Computed values

Compound, Symmetry, Case, Method, Remark, Result
ordered GaP0.5As0.5, #6, "Se replacing P (site 1 of 4), 1 in 8", r²SCAN, doubtful, substitution energy E_sub 0.78 eV
Sn3GeS2Se6, P3m1, "neutral S-on-Se antisite (site 2 of 6), 36-atom cell, from the pure elements", LDA, doubtful: it includes the strain energy of another functional's geometry, E_f -0.29 eV
TiSc2As3, #139, -, GGA-PBEsol, -, compression modulus 103 GPa
PbS, #11, "Al replacing Pb (6-fold site), 1 in 16", HSE, doubtful: it includes the strain energy of another functional's geometry, substitution energy E_sub -0.54 eV
ReSrBa2O6, #12, "neutral Cu interstitial, 30-atom cell", GGA-PBEsol, "doubtful: a missing or small moment may come from starting with too little spin, or none", spin polarization near EF 10.08 %
ordered Cs1.5Rb0.5CuP, #6, "neutral Cu antisite on the P site (10-fold site), 32-atom cell, from the pure elements", GGA-PBEsol, -, E_f 3.45 eV
YZnSbO, P4/nmm, "(100) surface, 6.1 Å film", MACE-MPA-0 (machine-learned potential), -, E_surf 0.71 J m-2
BiLi2CsBr6, #148, "(11-20) surface plane, 6.9 Å film", PET-OMat-S+D3(BJ) (machine-learned potential), -, E_surf 0.19 J m-2
Cs3NaTe4, Immm, "(100) surface, 8.6 Å film", r2SCAN+D3(BJ), -, calculated energy gap 0.00 eV
Nb3PtS8, P-3m1, -, r2SCAN+D3(BJ), -, average DOS within approximately ±0.4 eV of the Fermi level 0.578 states/eV per atom; Voigt–Reuss–Hill shear modulus 22.23 GPa; VRH-averaged elastic modulus E 56.32 GPa; single-crystal elastic constant C11 109.1 GPa; single-crystal elastic constant C12 32.83 GPa; single-crystal elastic constant C13 20.05 GPa
RhTa8, -, "(110) thin film, about 14 Å thick, with Mo for the outermost Ta", GGA-PBEsol, -, vacuum work function 4.76 eV
YZrGe, I4/mmm, "Al substituting for Ge, 1 in 10", GAM, doubtful: it includes the strain energy of another functional's geometry, substitution energy E_sub 1.12 eV
W4Mo2C3, Cm, -, optB88-vdW, -, average DOS within approximately ±0.4 eV of the Fermi level 0.588 states/eV per atom
ScHfP2, R-3m, "(10-10) surface, 6.4 Å film", r²SCAN, -, average DOS within approximately ±0.2 eV of the Fermi level 0.632 states/eV per atom
Mg3SSe2, Immm, "(100) surface, 3.8 Å film", PET-OMat-S (machine-learned potential), -, E_surf 0.49 J m-2
HfO2, #12, "(100) surface plane, 5.2 Å film", r²SCAN, -, E_surf 1.19 J m-2
ordered Ba0.5Ca0.5ZnGa, #164, "Al replacing Ga, 1 in 8", LDA, -, average DOS within approximately ±0.4 eV of the Fermi level 0.524 states/eV per atom
SnCdSb2, #122, -, GGA-PBEsol, -, compression modulus 43 GPa
InB4Sb5, #8, -, LDA, -, average DOS within approximately ±0.4 eV of the Fermi level 0.138 states/eV per atom
SnPb4S5, #87, "(100) surface plane, 13.9 Å film", HISS+SOC, -, calculated smallest direct gap 0.423 eV
Ag4Y3Ca, #123, "neutral missing Y atom (site 3 of 3), 32-atom cell, from the pure elements", r²SCAN, -, E_f 2.32 eV
Sn3Rh4Sb, #6, "neutral B interstitial, 32-atom cell", GGA-PBEsol, -, average DOS within approximately ±0.4 eV of the Fermi level 0.366 states/eV per atom
PbGeTe6, P4/mmm, -, r²SCAN, -, average DOS within approximately ±0.4 eV of the Fermi level 0.406 states/eV per atom; mixing energy relative to PbTe3 and GeTe3 in the P4/mmm structure 15.97 meV per atom
NiIrZrHf, #216, -, HSE, -, calculated energy gap 0.00 eV
chalcopyrite AlLiTe2, -, "(110) surface plane, 20.2 Å film", r²SCAN, -, E_vac − E_VBM 5.93 eV
AlMnB, #12, "(010) surface plane, 8.7 Å film", r2SCAN+rVV10, -, average DOS within approximately ±0.2 eV of the Fermi level 0.309 states/eV per atom; spin polarization near EF -32.35 %; maximum spin magnetic moment on a single atom 2.859 Bohr magnetons
Ca6Sn2O, Fm-3m, "(111) surface, 11.2 Å film", r²SCAN, -, E_surf 0.94 J m-2
Ag2YLaO2, #74, -, LAK, -, calculated energy gap 0.00 eV
PdTi5, #65, -, HISS, -, compression modulus 141 GPa
Al4YMg, -, "(100) thin film, about 9 Å thick ({11-20} on the underlying hexagonal axes), with Ag for the outermost Mg", HSE, -, average DOS within approximately ±0.2 eV of the Fermi level 0.398 states/eV per atom
Zn2MgSSe2, #44, "(010) surface plane, 10.0 Å film", HSE12, -, E_vac − E_VBM 6.70 eV
Rh2Ta, #194, "neutral missing Rh atom (14-fold site), 36-atom cell, Rh-rich", optPBE-vdW, doubtful: it includes the strain energy of another functional's geometry, E_f 1.85 eV